DFT results

* low quartz (silicon(IV) oxide), defect pair of H at an interstitial site and H at an interstitial site (H_i–H_i), charge -1, spin 1/2, about C2 symmetry, nucleus: O with 2 Si at 1.60 to 1.61 Å, 2.4 Å from the atom with the most spin, mean of 2 alike: HSE (remark: this charge is never the stable one) ¹⁷O HFC principal value A_ii (lowest in magnitude) -9.02 MHz, intermediate-magnitude principal value of the ¹⁷O hyperfine tensor -9.06 MHz, oxygen-17 hyperfine interaction tensor eigenvalue farthest from zero -13.4 MHz, A_iso^core(¹⁷O) 0.77 MHz
* Si2N2O [Cmc21], O on N's site next to a vacancy of Si, in its lowest form at each charge: DD-r²SCAN (remark: not checked against measurements) relaxation volume at charge -1, Fermi level at the top of the valence band -9.6 Å^3, trace of the relaxation volume tensor for q = -1, E_F at the CBM -19.7 Å^3, biaxial strain coefficient of the formation energy ((001) plane, tensile strain positive) in charge state -1, Fermi energy at the valence-band maximum 9 meV/%, dE_f/dε (uniaxial stress ∥ [100], tensile ε > 0, q = -1, E_F = E_VBM) -40 meV/%
* low-density a-InGaZnO4 model with ρ = 5.24 g·cm⁻³, O atom (bonded to 1 In, 1 Ga and 1 Zn at 1.81 to 2.10 Å), defect-free, quenched sample 1: LAK on r²SCAN geometries (remark: such values missed their lab check; a learned potential made the glass) NQCC C_Q for ¹⁷O 4.88 MHz
* N on O's site in amorphous In-Zn oxide (In:Zn = 1:3), at an O site originally bonded to Zn at 1.92 Å, Zn at 1.96 Å, Zn at 1.99 Å, Zn at 2.02 Å: HSE06 (relaxed in HSE06) (remark: a learned potential made the glass; not checked against measurements, and a related check on crystals missed; one site in one model) ΔE for filling V_O with ½N2 (q = 0 → -1, E_F = E_CBM, negative if favorable) 1.17 eV, ΔE for filling V_O with ½N2 (q = +2 → -1, E_F = E_CBM, negative if favorable) 1.87 eV
* clean Ru(0001) surface, reaction HfCp(NMe2)3 → C11H22HfN3* + H* (by C-H scission; HfCp(NMe2)3 = (cyclopentadienyl)tris(dimethylamido)hafnium) at a full inhibitor layer of CF3COOH (bound by CF3COOH → C2O2F3* + ½ H2; 6.3 per nm²), less one molecule per cell,, 1.57 nm² cell: r²SCAN+rVV10 (remark: not checked against measurements; the adsorbed precursor is ionized, so this holds only at about one per cell) barrier height measured from the adsorbed state 1.40 eV
* Al2O3 [R-3c], corundum-type structure, in uniaxial strain normal to (10-10), lateral lattice held: r²SCAN separation of the aluminum–oxygen neighbours most extended by the load at 13.4% applied tensile strain 2.304 angstrom, separation of the aluminum–oxygen neighbours most extended by the load at 15% applied tensile strain 2.395 angstrom, separation of the aluminum–oxygen neighbours most extended by the load at 18% applied tensile strain 2.595 angstrom
* initially bare Al(110), after adsorbing 4.4 H per nm², 0.90 nm² cell: r²SCAN+rVV10 (remark: a rebuilt layer, which a real surface needn't reach) average Bader charge before modification on lifted surface Al bonded to 4 added H -0.07 e, average Bader charge after modification on lifted surface Al bonded to 4 added H 1.87 e, mean Al–Al back-bond length before modification (intact bonds, lifted surface Al bonded to 4 added H) 2.822 angstrom, mean Al–Al back-bond length after modification (intact bonds, lifted surface Al bound to 4 added H) 2.869 angstrom
* a-InGaZnO (In:Ga:Zn = 5:1:6), mean spectrum of 8 random O atoms, defect-free, quenched sample 2, 1 eV broadening, energy scale calibrated to ZnO's measured peak: r²SCAN with a full core hole (remark: such values missed their lab check; a learned potential made the glass) photon energy at which the O K-edge absorption cross section first reaches 0.25 Mb 531.51 eV, center of mass of the O K-edge XAS spectrum between 528 and 548 eV 538.35 eV, energy of the 1st of 2 peaks in the oxygen K-edge X-ray absorption spectrum 533.9 eV, energy of the 2nd of 2 maxima in the oxygen K-edge X-ray absorption spectrum 538.0 eV
* amorphous In-Ga-Zn oxide (In:Ga:Zn = 1:1:2), In atom (bonded to 6 O at 2.04 to 2.38 Å), defect-free, quenched sample 1: r²SCAN with semicore states (remark: such values missed their lab check, which had only other elements; a learned potential made the glass; the sign means little, as η is near 1) ¹¹⁵In quadrupolar coupling constant C_Q 247 MHz
* decomposition of adsorbed cyclo[CH2CH2CH2CHCH] to adsorbed cyclo[CH2CH2CHCHCH] and adsorbed H on Si-terminated IrSi(011) (cell axes b < a < c): rev-vdW-DF2 (remark: not checked against measurements) ΔE of reaction with adsorbates at infinite separation -0.26 eV
* tetragonal (P42/nmc) ZrO2 with Si on 6.25% of the cation sites, clamped to the polar phase's (111) plane at +2% biaxial strain, in its own lowest orientation, one quasi-random Zr30Si2O64 cell: r²SCAN+rVV10 (remark: the tetragonal cell is distorted, and is tetragonal only on average) average QTAIM atomic charge of Si 3.30 e, average QTAIM atomic charge of Zr 2.69 e, average QTAIM atomic charge of O -1.37 e
* an O vacancy in amorphous In-Ga-Zn oxide (In:Ga:Zn = 2:3:1), 174-atom sample no. 7: HSE06 + transition-state theory with r²SCAN prefactors (remark: a learned potential made the glass; not checked against measurements; a lower path may be missing) log10 of the defect diffusion coefficient in cm²/s at 100 °C, with the Fermi level at the CBM and trapping at charge 0 -24.5, log10 of the defect diffusion coefficient in cm²/s at 200 °C, with the Fermi level at the CBM and trapping at charge 0 -19.4, log10 of the defect diffusion coefficient in cm²/s at 300 °C, with the Fermi level at the CBM and trapping at charge 0 -16.0, log10 of the defect diffusion coefficient in cm²/s at 400 °C, with the Fermi level at the CBM and trapping at charge 0 -13.7
* gaseous GeMe2(CH2tBu), name: dimethyl(neopentyl)germanium: ωB97M-V//ωB97X-D3(BJ) (remark: not checked against measurements) adiabatic IP 5.98 eV
* the gas-phase dissociation Re(O)Me → ReO + CH3: ωB97M-V//ωB97X-D3(BJ) (remark: not checked against measurements; a ground state's spin is unsure; lacks the spin-orbit correction) bond dissociation energy (BDE) at 0 K 3.16 eV
* nickel monosilicide (NiSi) [Pmmn, No. 59], r2SCAN structure, axes a < b < c: LAK + Boltzmann transport with a constant relaxation time (remark: the same calculation in r2SCAN missed its lab check on Hall coefficients for a constant mean free path; the mean Hall coefficient's sign depends on the scattering that is assumed) 295 K ordinary Hall coeff. (low field, B along a, − for electrons, + for holes) 3.00 ×10⁻¹⁰ m³/C, normal Hall coefficient at 295 K (low field along b, negative for n-type conduction) -0.497 ×10⁻¹⁰ m³/C, low-field ordinary Hall coefficient R_H at 295 K for B ∥ c 1.87 ×10⁻¹⁰ m³/C, directionally averaged low-field Hall coefficient R_0 at T = 295 K 1.46 ×10⁻¹⁰ m³/C
* CaTiO3 perovskite with 2 Ga on Ti sites and 1 oxygen vacancy per 8 f.u., lowest arrangement found, stress-free, space group Pm, pseudocubic axes a ≤ b ≤ c: GGA-PBEsol (remark: the same calculation in r2SCAN+rVV10 missed its lab check; the cell is polar, so this may be a frozen ferroelectric's response) soft-mode frequency ω_s in the a direction 103 1/cm, polar soft-mode frequency ω_SM along b 121 1/cm, ω_soft (E ∥ c) 68 1/cm, relative weight of the soft mode in the phonon part of the permittivity (E ∥ a) 0.12, soft-mode fraction of the ionic dielectric constant along b 0.39, soft-mode share of the c-axis lattice permittivity 0.44
* Nb [Im-3m], in shear on (123) along [-1-11], other stresses relaxed: r²SCAN shear-induced dilatation at 1.4% shear strain 0.0 %
* Pd5HgP [P4/mmm], r2SCAN structure: PBEsol + Boltzmann transport with a constant mean free path (remark: not checked against measurements) Δρ_⊥/ρ_0 (orbital, averaged over three axes, Bλ = 100 T·nm) 1.4 %, Δρ_⊥/ρ_0 (orbital, averaged over three axes, Bλ = 1000 T·nm) 43 %, longitudinal orbital magnetoresistance Δρ/ρ at Bℓ = 100 T nm, averaged over three axes 0.68 %, longitudinal orbital magnetoresistance Δρ/ρ at Bℓ = 1000 T nm, averaged over three axes 18 %
* the reaction SiF2I2* → SiF2I* + I* on Si-terminated NiSi2(111): rev-vdW-DF2 d_TS(Si-I), breaking bond 2.49 angstrom, imaginary frequency of the transition state (magnitude, rigid slab) 93 1/cm, net atomic Bader charges summed over the adsorbate in the transition state -0.16 e, zero-point energy contribution to the forward activation barrier -0.02 eV
* bond scission of adsorbed HCOO that gives CO2* and H* on nickel (111): harmonic transition-state theory on rev-vdW-DF2 (remark: this method missed its lab check on barriers) log10 of the forward rate coefficient in s⁻¹ at 200 °C 4.2, log10 of the forward rate coefficient in s⁻¹ at 300 °C 5.8, log10 of the forward rate coefficient in s⁻¹ at 400 °C 6.9, log10 of the reverse rate coefficient in s⁻¹ per surface site at 300 °C, for unit coverages of the reacting species 4.0
* isolated Cl adatom on clean β-Mo2N(001): rev-vdW-DF2 minimum adatom–Mo distance in the ground-state adsorption geometry 2.56 angstrom, adsorption height at the most stable site, measured from the clean surface's topmost atom 1.68 angstrom, q_Bader at the most stable adsorption site -0.61 e, absolute Hirshfeld spin moment of the adatom at its most stable site 0.00 μB
* moly disilicide (MoSi2) [I4/mmm, No. 139], C11b structure, in tension along [110], other stresses relaxed: r²SCAN (remark: not checked against measurements; approximate; only a few wavevectors were tested) ideal strength (true stress, limited by phonon instability) 32.1 GPa, tensile engineering strain at first instability 10.8 %
* aqueous cleavage of the Ta-N bond of TaO(OH)2-NHTaO(OH)2 (a cluster model of the oxidised surface of a nitride of Ta) by HO2⁻ (keeping its O-O bond), 3 further explicit waters, etchant at 1 mol/L, a path on which the metal first binds the new group: ωB97M-V/C-PCM//B3LYP-D4 (remark: this method missed its lab check; a lower path may exist; the metal has fewer neighbors than in many solids, so may react far more easily than its film; the metal may hold too few waters; ωB97M-V's barriers on metals are below measured ones; forms with a further bridge, which can be much lower, were left out) activation free energy at 25 °C (largest rise from the reactants or any earlier minimum, on or off the pathway) 64.5 kJ mol⁻¹, common logarithm of the transition-state theory (TST) rate per bond per second in 1 molar etchant at 25 °C 1.5
* gas-phase electron-impact dissociative ionization e + N2H → N2⁺ + H + 2e, parent molecule: diazenyl radical: CCSD(T)//ωB97X-D3(BJ) (remark: not checked against measurements; the neutral has a lower form) thermochemical threshold E_th(0 K) 15.15 eV